With r2SCAN, we obtain for an O atom (bonded to 1 In and 2 Ga; 3.49 Å from the defect) at interstitial H (charge -1; as H on metal; nearest metals Zn at 1.8 Å, In at 1.8 Å, In at 2.7 Å, Zn at 3.3 Å and Zn at 3.3 Å) in amorphous In-Ga-Zn-O (In:Ga:Zn = 3:2:1) (remark: such values missed their lab check; a learned potential made the glass; usually not the lowest form at this charge) a C_Q (e²qQ/h) of ¹⁷O of 5.55 MHz and a η (EFG) of 0.26.

With LAK on r2SCAN geometries, we obtain for an O atom (bonded to 1 In, 1 Ga and 1 Zn; 3.89 Å from the defect) at an O vacancy (charge +2; the missing O was bonded to 1 In, 1 Ga and 1 Zn; nearest metals In at 2.2 Å, Ga at 2.3 Å, Zn at 2.4 Å, Zn at 3.2 Å and Zn at 3.3 Å) in amorphous In-Ga-Zn-O (In:Ga:Zn = 1:1:2) (remark: such values missed their lab check; a learned potential made the glass) a C_Q (e²qQ/h) of ¹⁷O of 4.86 MHz.

With r2SCAN, we obtain for an O atom (bonded to 2 In and 2 Ga; 3.99 Å from the defect) at an O vacancy (charge 0; the missing O was bonded to 3 Ga; nearest metals Ga at 1.9 Å, Ga at 2.2 Å, Ga at 2.4 Å, Ga at 2.6 Å and Ga at 3.9 Å) in amorphous indium-gallium oxide (1:5 In:Ga) (remark: such values missed their lab check; a learned potential made the glass) a C_Q (e²qQ/h) of ¹⁷O of 1.94 MHz and a η (EFG) of 0.89.

With LAK on r2SCAN geometries, we obtain for an O atom (bonded to 1 In, 1 Ga and 2 Zn; 2.79 Å from the defect) at interstitial H (charge -1; as H on metal; nearest metals Zn at 1.7 Å, Zn at 1.9 Å, Zn at 2.0 Å, Zn at 3.1 Å and Zn at 3.4 Å) in amorphous In-Ga-Zn-O (In:Ga:Zn = 1:3:6) (remark: such values missed their lab check; a learned potential made the glass; usually not the lowest form at this charge; includes a lasting rearrangement of the glass) a C_Q (e²qQ/h) of ¹⁷O of -2.66 MHz.

Calculations on an O atom (bonded to 1 In and 3 Zn; 2.59 Å from the defect) at interstitial H (charge -1; as a hydroxyl; nearest metals Zn at 2.3 Å, Zn at 2.7 Å, Zn at 2.7 Å, Ga at 2.8 Å and In at 2.8 Å) in amorphous In-Ga-Zn-O (In:Ga:Zn = 1:1:4) with HSE06 on r2SCAN geometries (remark: such values missed their lab check; a learned potential made the glass; metals trap two of the electrons, and in HSE06 such forms are almost never as stable as charge +1; includes a lasting rearrangement of the glass) yield a C_Q (e²qQ/h) of ¹⁷O of 4.10 MHz.

Calculations on an O atom (bonded to 3 In and 1 Zn at 2.04 to 2.17 Å) (the higher in coupling of 2 such) in amorphous In-Zn oxide (In:Zn = 2:1) (defect-free, quenched sample 5) with r2SCAN with semicore states (remark: such values missed their lab check; a learned potential made the glass) yield a C_Q (e²qQ/h) of ¹⁷O of 3.50 MHz.

Calculations on an O atom (bonded to 1 Ga and 3 Zn; 3.74 Å from the defect) at interstitial H (charge +1; as a hydroxyl; nearest metals Ga at 2.3 Å, Zn at 2.4 Å, Zn at 2.5 Å, Ga at 2.7 Å and Ga at 2.8 Å) in amorphous gallium-zinc oxide (1:1 Ga:Zn) with HSE06 on r2SCAN geometries (remark: such values missed their lab check; a learned potential made the glass) yield a C_Q (e²qQ/h) of ¹⁷O of 1.29 MHz.

With HSE06 on r2SCAN geometries, we obtain for an O atom (bonded to 1 Ga and 3 Zn; 2.36 Å from the defect) at an O vacancy holding one H (charge -1; as H on metal; the missing O was bonded to 1 Ga and 2 Zn; nearest metals Zn at 1.5 Å, Ga at 1.6 Å, Zn at 1.9 Å, Ga at 3.2 Å and Zn at 3.2 Å) in amorphous Ga-Zn oxide (Ga:Zn = 1:2) (remark: such values missed their lab check; a learned potential made the glass; metals trap two of the electrons, and in HSE06 such forms are almost never as stable as charge +1) a C_Q (e²qQ/h) of ¹⁷O of -3.74 MHz.

Calculations on an O atom (bonded to 4 In; to 3 In and 1 Ga without the defect; 3.54 Å from the defect) at interstitial H (charge -1; as a hydroxyl; nearest metals Ga at 2.3 Å, In at 2.4 Å, Ga at 2.6 Å, In at 2.6 Å and In at 3.4 Å) in amorphous indium-gallium oxide (3:1 In:Ga) with LAK on r2SCAN geometries (remark: such values missed their lab check; a learned potential made the glass; it may ionize in a larger cell; metals trap two of the electrons, and in HSE06 such forms are almost never as stable as charge +1) yield a C_Q (e²qQ/h) of ¹⁷O of -2.57 MHz.

Calculations on an O atom (bonded to 3 In; 3.32 Å from the defect) at an O vacancy with one H 2.3 Å away (charge -1; as H on metal; the missing O was bonded to 3 In and 1 Ga; the metals nearest to the vacant site are In at 1.9 Å, In at 1.9 Å, Ga at 2.1 Å, In at 2.6 Å and Ga at 3.6 Å) in InGaZnO4 in the amorphous state with LAK on r2SCAN geometries (remark: such values missed their lab check; a learned potential made the glass; it may ionize in a larger cell; metals trap two of the electrons, and in HSE06 such forms are almost never as stable as charge +1) yield a C_Q (e²qQ/h) of ¹⁷O of 4.25 MHz.

Calculations on an O atom (bonded to 2 In and 1 Zn; 3.29 Å from the defect) at an O vacancy (charge 0; the missing O was bonded to 1 In and 2 Ga; nearest metals Ga at 1.6 Å, In at 1.9 Å, Ga at 2.4 Å, Zn at 2.8 Å and In at 3.6 Å) in amorphous In-Ga-Zn-O (In:Ga:Zn = 1:2:1) with r2SCAN (remark: such values missed their lab check; a learned potential made the glass) yield a C_Q (e²qQ/h) of ¹⁷O of 5.36 MHz and a η (EFG) of 0.47.

With HSE06 on r2SCAN geometries, we obtain for an O atom (bonded to 1 In, 1 Ga and 1 Zn; 3.10 Å from the defect) at interstitial H (charge +1; as a hydroxyl; nearest metals Zn at 2.4 Å, Ga at 2.6 Å, Zn at 2.6 Å, Zn at 2.7 Å and In at 2.8 Å) in amorphous In-Ga-Zn oxide (In:Ga:Zn = 5:1:6) (remark: such values missed their lab check; a learned potential made the glass) a C_Q (e²qQ/h) of ¹⁷O of 4.84 MHz.

With HSE06 on r2SCAN geometries, we obtain for an O atom (bonded to 1 Ga and 3 Zn; 3.66 Å from the defect) at interstitial H (charge -1; as H on metal; nearest metals Ga at 1.6 Å, Ga at 2.7 Å, Zn at 2.8 Å, Zn at 3.0 Å and Ga at 3.0 Å) in amorphous gallium-zinc oxide (2:1 Ga:Zn) (remark: such values missed their lab check; a learned potential made the glass; usually not the lowest form at this charge; includes a lasting rearrangement of the glass) a C_Q (e²qQ/h) of ¹⁷O of -2.31 MHz.

With r2SCAN, we obtain for an O atom (bonded to 1 Ga and 3 Zn; 2.59 Å from the defect) at an O vacancy holding one H (charge -1; as H on metal; the missing O was bonded to 1 In and 2 Zn; nearest metals Zn at 1.2 Å, In at 1.8 Å, Zn at 2.0 Å, Zn at 3.2 Å and Zn at 3.3 Å) in amorphous In-Ga-Zn-O (In:Ga:Zn = 2:1:3) (remark: such values missed their lab check; a learned potential made the glass; it may ionize in a larger cell; metals trap two of the electrons, and in HSE06 such forms are almost never as stable as charge +1) a C_Q (e²qQ/h) of ¹⁷O of -2.29 MHz and a η (EFG) of 0.62.

Calculations on an O atom (bonded to 2 In and 1 Ga; 2.77 Å from the defect) at interstitial H (charge -1; as H on metal; nearest metals Ga at 1.6 Å, Ga at 2.0 Å, Ga at 2.9 Å, Ga at 3.0 Å and In at 3.1 Å) in amorphous indium-gallium oxide (1:2 In:Ga) with r2SCAN (remark: such values missed their lab check; a learned potential made the glass; usually not the lowest form at this charge) yield a C_Q (e²qQ/h) of ¹⁷O of 5.02 MHz and a η (EFG) of 0.24.

Calculations on an O atom (bonded to 2 Ga and 2 Zn at 1.84 to 2.22 Å) in amorphous gallium-zinc oxide (5:1 Ga:Zn) (quenched structure 3, no defects) with r2SCAN with semicore states (remark: such values missed their lab check; a learned potential made the glass; the sign means little, as η is near 1) yield a C_Q (e²qQ/h) of ¹⁷O of 3.71 MHz.

With LAK on r2SCAN geometries, we obtain for an O atom (bonded to 1 In and 3 Zn; 2.95 Å from the defect) at an O vacancy (charge +2; the missing O was bonded to 1 In and 3 Zn; nearest metals Zn at 1.8 Å, In at 2.5 Å, Zn at 2.5 Å, Zn at 2.6 Å and In at 3.3 Å) in amorphous indium-zinc oxide (1:2 In:Zn) (remark: such values missed their lab check; a learned potential made the glass; includes a lasting rearrangement of the glass; the sign means little, as η is near 1) a C_Q (e²qQ/h) of ¹⁷O of -1.89 MHz.

Calculations on an O atom (bonded to 4 Zn at 1.91 to 2.12 Å) in amorphous Ga-Zn oxide (Ga:Zn = 1:5) (defect-free, quenched sample 4) with r2SCAN with semicore states (remark: such values missed their lab check; a learned potential made the glass; the sign means little, as η is near 1) yield a C_Q (e²qQ/h) of ¹⁷O of -1.57 MHz.

With r2SCAN, we obtain for an O atom (bonded to 1 In and 3 Zn; 2.89 Å from the defect) at an O vacancy (charge +2; the missing O was bonded to 4 Zn; nearest metals Zn at 1.9 Å, Zn at 2.2 Å, Zn at 2.5 Å, Zn at 2.5 Å and Zn at 3.3 Å) in amorphous indium-zinc oxide (1:5 In:Zn) (remark: such values missed their lab check; a learned potential made the glass; the sign means little, as η is near 1) a C_Q (e²qQ/h) of ¹⁷O of -2.76 MHz and a η (EFG) of 0.93.

Calculations on an O atom (bonded to 3 Ga at 1.84 to 2.10 Å) in Ga2O3 in the amorphous state (quenched structure 8, no defects) with LAK on r2SCAN geometries (remark: such values missed their lab check; a learned potential made the glass) yield a C_Q (e²qQ/h) of ¹⁷O of 4.83 MHz.

Calculations on an O atom (bonded to 3 In; 2.16 Å from the defect) at interstitial H (charge -1; as a hydroxyl; nearest metals In at 2.4 Å, Zn at 2.5 Å, In at 2.7 Å, In at 2.9 Å and In at 2.9 Å) in amorphous indium-zinc oxide (5:1 In:Zn) with LAK on r2SCAN geometries (remark: such values missed their lab check; a learned potential made the glass; it may ionize in a larger cell; metals trap two of the electrons, and in HSE06 such forms are almost never as stable as charge +1) yield a C_Q (e²qQ/h) of ¹⁷O of 4.07 MHz.

With r2SCAN, we obtain for an O atom (bonded to 2 Ga and 1 Zn; 3.90 Å from the defect) at interstitial H (charge -1; as H on metal; nearest metals Zn at 1.7 Å, In at 1.9 Å, Zn at 2.5 Å, Ga at 2.9 Å and In at 3.2 Å) in amorphous In-Ga-Zn oxide (In:Ga:Zn = 5:1:3) (remark: such values missed their lab check; a learned potential made the glass; usually not the lowest form at this charge) a C_Q (e²qQ/h) of ¹⁷O of 3.33 MHz and a η (EFG) of 0.53.

Calculations on an O atom (bonded to 2 In and 2 Ga at 1.96 to 2.35 Å) in amorphous In-Ga-Zn oxide (In:Ga:Zn = 2:3:1) (defect-free, quenched sample 3) with LAK on r2SCAN geometries (remark: such values missed their lab check; a learned potential made the glass) yield a C_Q (e²qQ/h) of ¹⁷O of -3.64 MHz.

With LAK on r2SCAN geometries, we obtain for an O atom (bonded to 2 Ga and 1 Zn at 1.82 to 1.96 Å) in amorphous In-Ga-Zn oxide (In:Ga:Zn = 1:3:2) (defect-free, quenched sample 8) (remark: such values missed their lab check; a learned potential made the glass) a C_Q (e²qQ/h) of ¹⁷O of 4.95 MHz.